* ordered In<sub>0.625</sub>Ga<sub>0.375</sub>P<sub>0.5</sub>As<sub>0.5</sub> (P3m1), substitutional tin impurity at the indium site (Sn<sub>In</sub>) (site 3 of 5), site fraction 1/15: BEEF-vdW calculated energy of the lowest unoccupied state relative to the highest occupied state 0.000 eV
* palladium(II) selenite (PdSeO<sub>3</sub>), neutral palladium vacancy (V<sub>Pd</sub>) in a sheet, cell size N<sub>atoms</sub> = 40: HSE conduction band minimum below the vacuum level 6.20 eV
* K3MnH5 (I4/mcm, No. 140): AM05 (remark: not the ground state) max. atomic spin moment m<sub>s</sub> 4.102 μB
* δ-FeAl<sub>3</sub>Si<sub>2</sub> (Pbcn), substitutional antimony impurity at the silicon site (Sb<sub>Si</sub>), site fraction 1/8: BLYP near-Fermi-level density of states (DOS, window half-width ≈ 0.4 eV) 0.241 states/eV per atom
* NiAgCu<sub>2</sub> (R-3m), (11-20) surface plane, film thickness 7.9 Å: DFT-LDA near-Fermi-level density of states (DOS, window half-width ≈ 0.2 eV) 0.625 states/eV per atom, spin polarisation near the Fermi level -23.73 %, max. atomic spin moment m<sub>s</sub> 0.385 μB
* niobium(V) oxybromide (NbOBr<sub>3</sub>) (P-42<sub>1</sub>m), neutral bromine vacancy (V<sub>Br</sub>) (1-fold site), cell size N<sub>atoms</sub> = 40: DFT-LDA net spin magnetisation per cell 1 μB, max. atomic spin moment m<sub>s</sub> 0.373 μB
* beta1-potassium hexafluorouranate(IV), (10-10) surface plane, film thickness 11.3 Å: HSE net spin moment 0.22 Bohr magnetons per atom
* CsRbPdH<sub>4</sub> (I-4m2): SCAN directionally averaged hole effective mass (harmonic mean) 6.783 m₀
* CoPS (Pmn21), (100) surface, 13.4 Å film: DFT-LDA calculated E<sub>gap</sub> 0.00 eV [experimental value: bulk CoPS (pyrite-type derivative, tetragonal): band gap 0.4 eV (298 K)]
* Cd<sub>2</sub>Zn<sub>4</sub>S<sub>3</sub>Se<sub>3</sub> (P3m1), neutral zinc vacancy (V<sub>Zn</sub>) (site 4 of 4), cell size N<sub>atoms</sub> = 48: DSH calculated largest gap near E<sub>F</sub> 1.767 eV, calculated energy of the lowest unoccupied state relative to the highest occupied state 0.000 eV, net spin magnetisation per cell 0.000 μB, max. atomic spin moment m<sub>s</sub> 0.055 μB
* VTa4NbC6 (P-3m1), neutral V-on-Ta antisite (site 1 of 2), 48-atom cell, from the pure elements: GGA-PBEsol formation energy E<sub>f</sub> 0.48 eV
* TiAl3-type Pd<sub>3</sub>In, substitutional silicon impurity at the palladium site (Si<sub>Pd</sub>) (site 2 of 2), site fraction 1/24: DFT-LDA near-Fermi-level density of states (DOS, window half-width ≈ 0.4 eV) 0.448 states/eV per atom
* IrCoGe<sub>2</sub> (P4/mmm): GGA-PBEsol net spin moment 0.13 Bohr magnetons per atom
* ordered Ta<sub>0.5</sub>Nb<sub>0.5</sub>C (R3m): r²SCAN E<sub>f</sub> -0.67 eV/atom
* Ti5Si3 (P63/mcm), Na substituting for Si, 1 in 12: PET-OMat-S (machine-learned potential) substitution energy E<sub>sub</sub> 5.45 eV
* LiCrSe<sub>2</sub>, (11-20)-oriented film, film thickness ~7 Å, {110}-oriented with respect to the parent cubic axes, Na in place of the outermost Li: EV93 near-Fermi-level density of states (DOS, window half-width ≈ 0.2 eV) 0.339 states/eV per atom, spin polarisation near the Fermi level 100 %, max. atomic spin moment m<sub>s</sub> 3.077 μB
* La<sub>2</sub>Pd<sub>2</sub>In (P4/mbm), (100) surface plane, film thickness 7.8 Å: MVS E<sub>vac</sub> − E<sub>F</sub> 2.63 eV
* Al<sub>2</sub>Ge<sub>2</sub>O<sub>7</sub> (P2<sub>1</sub>/m), substitutional antimony impurity at the germanium site (Sb<sub>Ge</sub>) (site 1 of 2), site fraction 1/8: SOGGA11-X calculated energy of the lowest unoccupied state relative to the highest occupied state 3.205 eV, net spin magnetisation per cell 1 μB, max. atomic spin moment m<sub>s</sub> 0.406 μB
* Ag<sub>2</sub>PdF<sub>4</sub>, (010)-oriented film, around 9 Å in thickness, indices relative to the ordered structure's axes, outermost F exchanged for H: HSE calculated E<sub>gap</sub> 2.22 eV
* SnSi<sub>8</sub>C (Cm): GGA-PBEsol B<sub>0</sub> 95 GPa
* HfNbMo<sub>2</sub>N<sub>4</sub> (P3m1), neutral niobium vacancy (V<sub>Nb</sub>), 32-atom cell, chemical potentials of the pure elements: GGA-PBEsol formation energy E<sub>f</sub> 1.77 eV
* Ti<sub>5</sub>NbAl<sub>2</sub>C<sub>4</sub> (P3m1), neutral antisite titanium on the aluminum sublattice (Ti<sub>Al</sub>) (next to 6 Al, 3 Nb and 3 Ti), cell size N<sub>atoms</sub> = 48: r²SCAN near-Fermi-level density of states (DOS, window half-width ≈ 0.4 eV) 0.372 states/eV per atom
* V3Ir (Fm-3m), (110) surface, 6.3 Å film: r²SCAN mean nearest-neighbour (NN) spacing 2.529 Å, distance between the top and bottom atomic planes of the slab 4.175 Å, minimum distance between any two atoms 2.497 Å
* IrCo6Ni (P-6m2), neutral Co vacancy (site 1 of 2), 24-atom cell, from the pure elements: HSE (remark: doubtful: it includes the strain energy of another functional's geometry) formation energy E<sub>f</sub> 0.22 eV
* ordered AgZnIn<sub>0.5</sub>Ga<sub>0.5</sub> (Pm): HSE average volume per atom 18.2 Å3/atom
* ordered Mg<sub>0.2</sub>Cd<sub>0.4</sub>Hg<sub>0.4</sub>S (I-4m2), (100) surface plane, film thickness 8.3 Å: GGA-PBEsol conduction band minimum below the vacuum level 4.51 eV
* Ca<sub>3</sub>Zn<sub>2</sub>As<sub>4</sub> (C2/m), (010) surface plane, film thickness 8.2 Å: r2SCAN+SOC conduction band minimum below the vacuum level 3.56 eV
* Ca2MgIn6 (P-3m1), (11-20) surface, 9.6 Å film: HSE12s E<sub>vac</sub> − E<sub>F</sub> 3.93 eV
* LaSnSe (I4/mmm), neutral interstitial tin (Sn<sub>i</sub>), cell size N<sub>atoms</sub> = 30: r2SCAN+SOC near-Fermi-level density of states (DOS, window half-width ≈ 0.4 eV) 0.252 states/eV per atom
* ordered Ba<sub>0.5</sub>Sr<sub>0.25</sub>Ca<sub>0.25</sub> (F-43m), substitutional cadmium impurity at the calcium site (Cd<sub>Ca</sub>), site fraction 1/8: AM05 (remark: doubtful: it includes the strain energy of another functional's geometry) substitution energy E<sub>sub</sub> -0.06 eV
* Hf<sub>5</sub>In<sub>2</sub> (C2/m), (100) surface plane, film thickness 18.9 Å: DFT-LDA near-Fermi-level density of states (DOS, window half-width ≈ 0.2 eV) 1.041 states/eV per atom
* L12 TiCo<sub>3</sub> (Pm-3m), substitutional gold impurity at the cobalt site (Au<sub>Co</sub>), site fraction 1/24: r²SCAN (remark: doubtful) near-Fermi-level density of states (DOS, window half-width ≈ 0.4 eV) 0.710 states/eV per atom, spin polarisation near the Fermi level -88.31 %, net spin magnetisation per cell 20.2 μB, max. atomic spin moment m<sub>s</sub> 1.388 μB